First-principles data

crystal & system & method & remark & result \\
\hline
near-interface V_O–N defect in the o-Hf$_{0.5}$Zr$_{0.5}$O$_2$(100)/a-Al$_2$O$_3$ stack & 0.0 Å into the amorphous Al2O3 from interface 1 & r²SCAN & one site in one model; the glass itself may hold the carrier; includes a wider rearrangement of the stack; the same calculation in HSE06 missed its lab check & position of the +4/+2 level above the valence-band top of orthorhombic Hf$_{0.5}$Zr$_{0.5}$O$_2$ 0.72 eV \\
an O vacancy near the interface of orthorhombic Hf0.5Zr0.5O2(100) on amorphous SiO2 & 1.9 Å into the amorphous SiO2 from interface 1 & TASK & one site in one model; the defect moves or rebonds away from this site; a nearby site is lower; a lower state of another sort isn't counted; the same calculation in HSE06 missed its lab check & position of the +2/0 level above the valence-band top of orthorhombic Hf$_{0.5}$Zr$_{0.5}$O$_2$ 2.00 eV \\